* PdSb3 (Im-3): r²SCAN+rVV10 unscreened plasma energy of free electrons 3.65 eV, lowest plasmon 15.52 eV, plasmonic quality −ε1/ε2 at 633 nm 0.06, sunlight absorbed by an opaque piece 42 %, daylight through a 10 nm film 20 %, mean interband ε2 from 800 to 2500 nm 29
* SmRu₃B₂ (P6/mmm): DFT (r2SCAN) unscreened plasma energy of free electrons 4.55 eV, least unscreened plasma energy over polarisations 4.05 eV, lowest plasmon 16.46 eV, plasmonic quality −ε1/ε2 at 633 nm 0.15, sunlight absorbed by an opaque piece 39 %, daylight through a 10 nm film 33 %
* PdZn₂Al₆ (Immm): DFT (r2SCAN) unscreened plasma energy of free electrons 6.27 eV, least unscreened plasma energy over polarisations 5.75 eV, lowest plasmon 15.14 eV, sunlight absorbed by an opaque piece 36 %, daylight through a 10 nm film 17 %, width of hyperbolic range 0.00 eV
* NiIr₃B₃ (R3̄): DFT (r2SCAN) unscreened plasma energy of free electrons 2.33 eV, least unscreened plasma energy over polarisations 2.22 eV, plasmonic quality −ε1/ε2 at 633 nm 0.00, sunlight absorbed by an opaque piece 42 %, daylight through a 10 nm film 25 %, width of hyperbolic range 0.00 eV
* InSn2Se3 (I4/mmm): r²SCAN+rVV10 unscreened plasma energy of free electrons 3.39 eV, least unscreened plasma energy over polarisations 2.57 eV, lowest plasmon 15.17 eV, sunlight absorbed by an opaque piece 46 %, daylight through a 10 nm film 17 %, width of hyperbolic range 0.02 eV
* La₂TiIr₄Ga₃ (P4̄m2): DFT (r2SCAN) unscreened plasma energy of free electrons 2.67 eV, least unscreened plasma energy over polarisations 1.97 eV, lowest plasmon 13.99 eV, sunlight absorbed by an opaque piece 46 %, daylight through a 10 nm film 22 %, width of hyperbolic range 0.00 eV
* Pd₆Sb₂Se (P6̄2m): DFT (r2SCAN) unscreened plasma energy of free electrons 4.36 eV, lowest plasmon 13.77 eV, plasmonic quality −ε1/ε2 at 633 nm 0.19, sunlight absorbed by an opaque piece 39 %, daylight through a 10 nm film 30 %, width of hyperbolic range 0.00 eV
* Ti₂VB₆ (P6/mmm): DFT (r2SCAN) unscreened plasma energy of free electrons 5.36 eV, least unscreened plasma energy over polarisations 5.31 eV, lowest plasmon 23.70 eV, plasmonic quality −ε1/ε2 at 633 nm 0.02, sunlight absorbed by an opaque piece 42 %, daylight through a 10 nm film 21 %
* Mg₈IrPt₂ (C2/m): DFT (r2SCAN) unscreened plasma energy of free electrons 5.23 eV, least unscreened plasma energy over polarisations 4.49 eV, lowest plasmon 13.17 eV, plasmonic quality −ε1/ε2 at 633 nm 0.87, sunlight absorbed by an opaque piece 30 %, daylight through a 10 nm film 33 %
* Sr₈P₅Se (I4̄): r²SCAN+rVV10 unscreened plasma energy of free electrons 1.44 eV, lowest plasmon 13.37 eV, sunlight absorbed by an opaque piece 77 %, daylight through a 10 nm film 83 %, width of hyperbolic range 0.00 eV, mean interband ε2 from 800 to 2500 nm 3.0
* TiRh₆Al₅ (Cmmm): DFT (r2SCAN) unscreened plasma energy of free electrons 3.53 eV, least unscreened plasma energy over polarisations 3.31 eV, lowest plasmon 19.66 eV, sunlight absorbed by an opaque piece 51 %, daylight through a 10 nm film 30 %, width of hyperbolic range 0.00 eV
* Sc₂PdZn (P4/mmm): DFT (r2SCAN) unscreened plasma energy of free electrons 5.09 eV, least unscreened plasma energy over polarisations 4.92 eV, lowest plasmon 12.67 eV, plasmonic quality −ε1/ε2 at 633 nm 0.36, sunlight absorbed by an opaque piece 42 %, daylight through a 10 nm film 44 %
* Y₄AgS₂ (Cmcm): DFT (r2SCAN) unscreened plasma energy of free electrons 2.18 eV, least unscreened plasma energy over polarisations 1.61 eV, lowest plasmon 12.74 eV, sunlight absorbed by an opaque piece 51 %, daylight through a 10 nm film 46 %, width of hyperbolic range 0.00 eV
* Co₃Rh₂Ga₈ (Cmmm): DFT (r2SCAN) unscreened plasma energy of free electrons 4.50 eV, least unscreened plasma energy over polarisations 3.45 eV, lowest plasmon 15.88 eV, plasmonic quality −ε1/ε2 at 633 nm 0.34, sunlight absorbed by an opaque piece 40 %, daylight through a 10 nm film 32 %
* K₈SrTe₆ (I4̄2m): r²SCAN+rVV10 unscreened plasma energy of free electrons 2.23 eV, least unscreened plasma energy over polarisations 0.34 eV, lowest plasmon 1.86 eV, width of clear window above plasmon 1.73 eV, sunlight absorbed by an opaque piece 74 %, daylight through a 10 nm film 97 %
* Zr₃RhN (Cmcm): DFT (r2SCAN) unscreened plasma energy of free electrons 3.19 eV, least unscreened plasma energy over polarisations 2.79 eV, lowest plasmon 14.27 eV, plasmonic quality −ε1/ε2 at 633 nm 0.15, sunlight absorbed by an opaque piece 44 %, daylight through a 10 nm film 28 %
* SrPd₃P (P4mm): DFT (r2SCAN) unscreened plasma energy of free electrons 3.70 eV, sunlight absorbed by an opaque piece 50 %, daylight through a 10 nm film 27 %, width of hyperbolic range 0.00 eV, mean interband ε2 from 800 to 2500 nm 15
* Sc₃IrGa₃Ge₂ (P6̄2m): DFT (r2SCAN) unscreened plasma energy of free electrons 2.86 eV, least unscreened plasma energy over polarisations 2.74 eV, lowest plasmon 16.03 eV, sunlight absorbed by an opaque piece 51 %, daylight through a 10 nm film 20 %, width of hyperbolic range 0.00 eV
* Y₂Ag₇Al₃ (P2/m): DFT (r2SCAN) unscreened plasma energy of free electrons 4.63 eV, least unscreened plasma energy over polarisations 4.12 eV, lowest plasmon 9.57 eV, plasmonic quality −ε1/ε2 at 633 nm 0.67, sunlight absorbed by an opaque piece 35 %, daylight through a 10 nm film 41 %
* Ca₂MgScS₄ (P2/m): DFT (r2SCAN) unscreened plasma energy of free electrons 3.20 eV, least unscreened plasma energy over polarisations 2.90 eV, lowest plasmon 1.50 eV, width of clear window above plasmon 2.36 eV, sunlight absorbed by an opaque piece 72 %, daylight through a 10 nm film 90 %
* CaAu₈Al₂ (C2/m): DFT (r2SCAN) unscreened plasma energy of free electrons 5.22 eV, least unscreened plasma energy over polarisations 3.92 eV, plasmonic quality −ε1/ε2 at 633 nm 0.68, sunlight absorbed by an opaque piece 30 %, daylight through a 10 nm film 23 %, width of hyperbolic range 0.00 eV
* Ti4MoBi (C2/m): DFT (r2SCAN) unscreened plasma energy of free electrons 2.62 eV, least unscreened plasma energy over polarisations 1.92 eV, lowest plasmon 18.59 eV, sunlight absorbed by an opaque piece 42 %, daylight through a 10 nm film 18 %, width of hyperbolic range 0.00 eV
* CaZn4 (Cmcm): DFT (r2SCAN) unscreened plasma energy of free electrons 5.68 eV, least unscreened plasma energy over polarisations 5.33 eV, lowest plasmon 11.16 eV, plasmonic quality −ε1/ε2 at 633 nm 1.2, sunlight absorbed by an opaque piece 26 %, daylight through a 10 nm film 27 %
* Sc4CuAl3 (P4/mmm): DFT (r2SCAN) unscreened plasma energy of free electrons 3.35 eV, least unscreened plasma energy over polarisations 3.19 eV, lowest plasmon 14.02 eV, sunlight absorbed by an opaque piece 45 %, daylight through a 10 nm film 23 %, width of hyperbolic range 0.00 eV
* Sr2RhPdSn4 (Amm2): DFT (r2SCAN) unscreened plasma energy of free electrons 4.50 eV, least unscreened plasma energy over polarisations 3.84 eV, lowest plasmon 12.75 eV, sunlight absorbed by an opaque piece 46 %, daylight through a 10 nm film 36 %, width of hyperbolic range 0.00 eV
* Ti₂FeIrSb₂ (R3m): DFT (r2SCAN) unscreened plasma energy of free electrons 1.62 eV, lowest plasmon 16.56 eV, sunlight absorbed by an opaque piece 56 %, daylight through a 10 nm film 23 %, width of hyperbolic range 0.00 eV, mean interband ε2 from 800 to 2500 nm 7.3
* La₃Pd₈Au (R3m): DFT (r2SCAN) unscreened plasma energy of free electrons 1.97 eV, least unscreened plasma energy over polarisations 1.72 eV, lowest plasmon 9.84 eV, sunlight absorbed by an opaque piece 45 %, daylight through a 10 nm film 21 %, width of hyperbolic range 0.00 eV
* ScTaCoRu (P4mm): DFT (r2SCAN) unscreened plasma energy of free electrons 3.79 eV, least unscreened plasma energy over polarisations 3.62 eV, lowest plasmon 13.92 eV, sunlight absorbed by an opaque piece 49 %, daylight through a 10 nm film 20 %, width of hyperbolic range 0.00 eV
* La₂Pd₄Ga₃ (Cmce): DFT (r2SCAN) unscreened plasma energy of free electrons 2.56 eV, least unscreened plasma energy over polarisations 2.39 eV, lowest plasmon 12.71 eV, plasmonic quality −ε1/ε2 at 633 nm 0.19, sunlight absorbed by an opaque piece 42 %, daylight through a 10 nm film 30 %
* InGa₂Sn (Pmmn): DFT (r2SCAN) unscreened plasma energy of free electrons 8.89 eV, least unscreened plasma energy over polarisations 7.85 eV, lowest plasmon 12.80 eV, plasmonic quality −ε1/ε2 at 633 nm 1.8, sunlight absorbed by an opaque piece 12 %, daylight through a 10 nm film 12 %
* Mg₂Cu₂In (P4/mbm): DFT (r2SCAN) unscreened plasma energy of free electrons 6.42 eV, least unscreened plasma energy over polarisations 5.79 eV, lowest plasmon 11.39 eV, plasmonic quality −ε1/ε2 at 633 nm 1.8, sunlight absorbed by an opaque piece 18 %, daylight through a 10 nm film 20 %
* SrAgIn₃ (I4mm): DFT (r2SCAN) unscreened plasma energy of free electrons 5.66 eV, least unscreened plasma energy over polarisations 5.21 eV, lowest plasmon 10.70 eV, plasmonic quality −ε1/ε2 at 633 nm 0.32, sunlight absorbed by an opaque piece 37 %, daylight through a 10 nm film 25 %